{"formula": "tetragonal Al₃Hf", "sg": "I4/mmm", "case": "free-standing [100] NW (diameter 1.49 nm), tI8 D0₂₂ lattice, 40 atoms per period, as Al₃₀Hf₁₀, at 300 K, current parallel to the wire", "xc": "RPBE on rescaled r2SCAN geometries", "remark": "not checked against measurements; partly reconstructed from the ideal cut; functionals differ widely on its moments", "conductance in the ballistic limit (Fermi energy shifted by -0.2 eV) [G₀]": 6.75, "conductance in the ballistic limit (Fermi energy shifted by -0.1 eV) [G₀]": 6.10, "conductance in the ballistic limit (Fermi energy shifted by +0.1 eV) [G₀]": 6.86, "conductance in the ballistic limit (Fermi energy shifted by +0.2 eV) [G₀]": 6.82}
{"formula": "thermal ALD of CoSi₂ on Co/Si-terminated CoSi₂(110) using Co(CH₂CHCH₂)(CO)₃ and then SiH₂I₂", "case": "doses: 10 Pa for 2 s then 100 Pa for 10 s, with 5 s purges", "xc": "a mean-field microkinetic model on rev-vdW-DF2 (worse than guessing on published processes)", "remark": "this model missed its lab check; the model has no sink for the precursor's carbon, so any that stays limits growth; some by-products' volatility is assumed; no growth of CoSi2, with solid C favoured; that may be false, as this functional puts deposition too far uphill", "net growth per cycle of cobalt at a deposition temperature of 200 °C [atoms/nm²]": 0.00, "net growth per cycle of silicon at a deposition temperature of 200 °C [atoms/nm²]": 0.00, "net growth per cycle of cobalt at a deposition temperature of 300 °C [atoms/nm²]": 0.00, "net growth per cycle of silicon at a deposition temperature of 300 °C [atoms/nm²]": 0.00, "net growth per cycle of cobalt at a deposition temperature of 400 °C [atoms/nm²]": 0.017, "net growth per cycle of silicon at a deposition temperature of 400 °C [atoms/nm²]": 0.035}
{"formula": "(Be, Hf)-codoped w-GaN with Be on 4.17% and Hf on 4.17% of cation sites", "case": "cell and ions relaxed to zero stress, single Ga₄₄Be₂Hf₂N₄₈ SQS cell", "xc": "r2SCAN+rVV10", "density ρ [g/cm3]": 6.299, "effective polar phonon frequency normal to the c axis [cm⁻¹]": 553, "effective polar phonon frequency (∥ c) [cm⁻¹]": 527}
{"formula": "diamond-cubic Ge", "sg": "Fd-3m", "case": "In on Ge's site next to Si on Ge's site, at the measured lattice, charge -1, C3v symmetry, atom: the defect's Si, with 3 Ge and 1 In as neighbours", "xc": "r2SCAN meta-GGA", "highest local vibrational mode (LVM) frequency with only this atom allowed to move [cm⁻¹]": 353, "middle principal Einstein frequency of the atom with the rest of the lattice held fixed [cm⁻¹]": 352, "ν̃_E (softest axis, all other atoms fixed) [cm⁻¹]": 352}
{"formula": "a-InGaZnO₄ functionalized with OH at 6.9 groups/nm²", "case": "C atom (in C8H19N2OW; bonded to 3 H and C; one of 6 alike) of the adsorbed product of the step O-W(NtBu)2(NMe2)* + H2O → O-W(NtBu)2(OH)* + HNMe2 (earlier: W(NtBu)2(NMe2)2 binds at O-H and loses NMe2 as HNMe2), adsorbed at a surface density of 0.86 × 10¹⁴ per cm²", "xc": "PBEsol ΔSCF on r2SCAN+rVV10 geometries", "remark": "not checked against measurements; one small patch, and a learned potential made the glass; the surface is metastable, as it has a lower form; the product may have lower forms", "core-level C 1s binding-energy shift (relative to C bonded to 3 H and C in gaseous W(NtBu)2(NMe2)2) [eV]": -0.39}
{"formula": "single C adatom on the Nb(100) surface", "xc": "r2SCAN+rVV10", "remark": "not checked against measurements", "adatom adsorption energy E_ads (gas-phase atom as zero, negative if bound) [eV]": -9.526}
{"formula": "an As dangling bond (backed by two Ga and one In) with added OH near the interface of Al2O3 on In0.5Ga0.5As(110)", "case": "0.6 Å into the In0.5Ga0.5As from interface 1, the upper (110) face of In0.5Ga0.5As against Al2O3", "xc": "HSE06 hybrid DFT", "remark": "one site in one model; the defect moves or rebonds away from this site; the site was built around H, so may be tight; a lower structure may be missing; the passivant also bonds to other atoms; a nearby site is lower; a lower state of another sort isn't counted; not checked against measurements", "E_bind (>0 = bound) relative to free OH•, charge 0 before and after [eV]": 2.98}
{"formula": "SiC", "sg": "F-43m", "case": "interstitial B at the Si core of the 90° Shockley partial, Burgers vector 1/6⟨112⟩, line along ⟨110⟩, glide plane (111), core structure: glide set, with the double-period reconstruction, one defect per 12.3 Å of line", "xc": "HSE06 on r2SCAN geometries", "remark": "the same calculation in r2SCAN missed its lab check in Si", "binding energy to the dislocation (positive = attractive) at a Fermi level 0.64 eV above the VBM [eV]": 1.55, "binding energy to the dislocation (positive = attractive) at a Fermi level 2.23 eV above the VBM [eV]": 3.80}
{"formula": "CH₃_ad on the Si termination of tetragonal MoSi₂(112) already bearing Br adatoms at an areal density of 6.5 nm⁻²", "case": "slab cell with a surface area of 1.24 nm²", "xc": "RPBE//rev-vdW-DF2", "remark": "the same calculation in rev-vdW-DF2 missed its lab check on clean surfaces; the surface itself rearranges; the layer rearranges into a higher form than its reference, and a lower one may exist; the layer has a lower arrangement that the search missed", "surface binding energy of the adsorbate, Eb (negative if bound) [eV]": -1.78, "adsorption energy penalty vs. the clean surface (positive = weaker binding) [eV]": 0.70}
{"formula": "interstitial O near the interface of SiO2 on Si0.75Ge0.25(001) strained to Si", "case": "1.9 Å into the amorphous SiO2 from interface 1, bonded to 1 Ge + 2 Si at charge +1, bonded to 2 Si at charge -2", "xc": "r2SCAN meta-GGA", "remark": "one site in one model; one charge is only metastable; its depth differs with its charge; the same calculation in HSE06 missed its lab check", "Et − Ev (+1/0), Si₀.₇₅Ge₀.₂₅ [eV]": -1.72}
{"formula": "fluorine–oxygen-vacancy complex in the vicinity of the Si(001)–Si₄O₅N₂ interface", "case": "d_int = 1.5 Å (in a-Si₄O₅N₂, from interface #1)", "xc": "HISS", "remark": "one site in one model; the passivant doesn't stay bonded at the defect; its rebonding leaves an atom further out short of a bond; not checked against measurements", "binding energy Eb referenced to an isolated F atom, positive for a bound state, with the defect charge unchanged at 0 [eV]": 3.80}
{"formula": "orthorhombic ZrAl", "sg": "Cmcm", "case": "O at a vacancy of Al near Al on Zr's site", "xc": "PBEsol + defect scattering theory", "remark": "not checked against measurements; may depend on the cell's size", "direction-averaged residual resistivity per atomic percent in the dilute limit [μΩ cm per at.%]": 82.3}
{"formula": "Ga replacing Si near the interface of Si₃N₄ on the polar Al₀.₂₅Ga₀.₇₅N surfaces", "case": "0.8 Å into the amorphous Si3N4 from interface 2, the N face, (000-1), of Al0.25Ga0.75N against Si3N4, at a site bonded to 4 N", "xc": "HSE06 hybrid DFT", "remark": "one site in one model", "net magnetic moment (spin only) in charge state -1 [μ_B]": 0.00, "shortest bond distance from the Ga atom, to a neighbouring N, charge state -1 [Å]": 1.842, "IAO charge of the Ga atom, charge state -1 [e]": 0.81}
{"formula": "α-cristobalite SiO₂(101) surface with 2.4 OSi(CH3)3 and 2.4 OH groups per nm²", "case": "Ta atom (bonded to 5 F, and to O of the surface) of intact adsorbed TaF5, adsorbed at a surface density of 0.61 × 10¹⁴ per cm²", "xc": "r2SCAN on r2SCAN+rVV10 geometries", "remark": "one of several forms of this termination", "Bader charge on Ta in the ground state [e]": 3.14}
{"formula": "Al on Ga's site with added H near the interface of amorphous SiO2 on β-Ga2O3(-201)", "case": "2.5 Å into β-Ga₂O₃ from interface 1", "xc": "HSE06 hybrid DFT", "remark": "one site in one model; shallow levels aren't counted; its depth differs with its charge", "stable charge state at EF = VBM of β-Ga₂O₃ [e]": 3, "stable charge with the Fermi level at the CBM of β-Ga₂O₃ [e]": 1}
{"formula": "Nb6 cluster on Al(111)", "case": "adsorbed without reacting with the surface", "xc": "r2SCAN+rVV10", "remark": "this method missed its lab check; a larger cell may hold a lower, longer shape; rests on an intact structure that is metastable against reacting with the surface", "energy difference between heaped or upright and flat-lying structures (former minus latter) [eV]": 0.26}
{"formula": "gaseous InMe3(NH3)", "case": "name: amminetrimethylindium", "xc": "binary-encounter-Bethe (BEB) theory on G0W0 levels//ωB97X-D3(BJ)", "remark": "not checked against measurements", "Maxwellian electron-impact ionization rate coefficient at Te = 2 eV [m³/s]": 7.3e-16, "Maxwellian electron-impact ionization rate coefficient at Te = 3 eV [m³/s]": 5e-15, "Maxwellian electron-impact ionization rate coefficient at Te = 5 eV [m³/s]": 2.9e-14, "Maxwellian electron-impact ionization rate coefficient at Te = 10 eV [m³/s]": 1.4e-13}
{"formula": "TiSi₂(001) (Strukturbericht C54, clean surface)", "case": "surface Ti atom (bonded to H and 8 Si, and to Si of the adsorbate; level with the adsorbate-free surface's top heavy atom; one of 2 alike) beside reacted SiH3Cl (split into SiH3 (on Si and Ti) and Cl (on Ti)), adsorbed at a surface density of 0.64 × 10¹⁴ per cm²", "xc": "r2SCAN+rVV10", "remark": "the thin slab distorts; the surface is metastable, as it has a lower form; other products may be lower", "d_Ti-H [Å]": 1.85, "distance from Ti to its nearest bonded Si neighbour [Å]": 2.54, "maximum bond distance r_max(Ti–Si) [Å]": 2.96, "Ti–Si(ads) bond length [Å]": 2.88}
{"formula": "gas-phase reaction Mo(cyclo[CH2CHCHCHCHCHCH])(CO)2 + Si(OH)(NH2)3 → MoH(cyclo[CH2CHCHCHCHCHCH])(OSi(NH2)3)(CO)2", "case": "second reactant: a molecular model of a silanol on nitride; surface modeled: silicon nitride", "xc": "PW6B95-D3(BJ)//ωB97X-D3(BJ)", "remark": "not checked against measurements", "H(TS) − H(separated reactants) at 298 K on the singlet (S = 0) surface [kJ/mol]": 8.0}
{"formula": "orthorhombic TiSi", "sg": "Pnma", "case": "substitutional Y impurity at the Si site", "xc": "RPBE on r2SCAN geometries", "remark": "not checked against measurements", "defect formation energy of dissolved Y, chemical potentials fixed by bulk Y and bulk Si [eV]": 4.50}
{"formula": "vapor-phase ligand metathesis of RuHF₄ with SiH₄ giving RuH₂F₃ and SiH₃F", "xc": "CCSD(T)//ωB97X-D3(BJ)", "remark": "not checked against measurements; its basis overbinds saddles with such heavy atoms, so the barrier is probably too low", "Δ‡H at 298 K (quartet path, vs. separated reactants) [kJ/mol]": 47.5}
{"formula": "Si₂H₆* → 2 SiH₃* step on WSi₂(112) (tetragonal, Si-terminated) at an W precoverage of 18.5 atoms per nm²", "case": "slab cell with a surface area of 1.24 nm²", "xc": "RPBE//rev-vdW-DF2", "remark": "an adsorbed state may be short-lived; the layer is metastable; only an estimate, as no saddle converged; a reactant or product has no intact minimum", "Ea,rev (from separately adsorbed products) [eV]": 1.71}
{"formula": "Ga₂O₃ in the amorphous state", "case": "O atom (bonded to 3 Ga; 2.26 Å from the defect) at interstitial H (charge +1; as a hydroxyl; nearest metals Ga at 2.4 Å, Ga at 2.4 Å, Ga at 2.5 Å, Ga at 2.5 Å and Ga at 2.6 Å)", "xc": "r2SCAN meta-GGA", "remark": "not checked against measurements; a learned potential made the glass; without the cell's charged background, about 0.2 eV higher per unit of positive charge; with the core hole its sign may differ", "initial-state O 1s core-level binding energy shift relative to the O average in the defect-free film [eV]": 0.05, "O 1s BE shift (initial state only, same atom, defective minus pristine) [eV]": 0.17}
{"formula": "amorphous ternary oxide containing gallium and zinc in a mole ratio of 1 to 5", "case": "Zn atom (bonded to 4 O; 3.26 Å from the defect) at an O vacancy holding two H (charge 0; as two H on metals; the missing O was bonded to 4 Zn; nearest metals Zn at 1.6 Å, Zn at 2.1 Å, Zn at 2.1 Å, Zn at 2.7 Å and Zn at 3.5 Å)", "xc": "r2SCAN meta-GGA", "remark": "not checked against measurements; a learned potential made the glass; includes a lasting rearrangement of the glass; with the core hole its sign may differ", "initial-state Zn 1s core-level binding energy shift relative to the Zn average in the defect-free film [eV]": -0.13, "Zn 1s BE shift (initial state only, same atom, defective minus pristine) [eV]": 0.07}